Computed values

FrAlPo₂ [C2/c], (001) face, 12.3 Å film
functional: HSE12
electron affinity: 2.7 eV

HfZrTi₂S₈ [C2/m], two-dimensional (2D) nanosheet, 1 layer
functional: r2SCAN+D3(BJ)
formation energy: -1.6 eV per atom

RhNiCuZn [F-43m]
functional: GGA-PBEsol
bulk modulus: 196 GPa

La₂Ir₃CoSi₄ [P4̄m2]
functional: GGA-PBEsol
remark: doubtful: it relaxed to a cell whose proportions differ from the given one's by over 8%
density of states within about 0.4 eV of the Fermi level: 0.516 states/eV per atom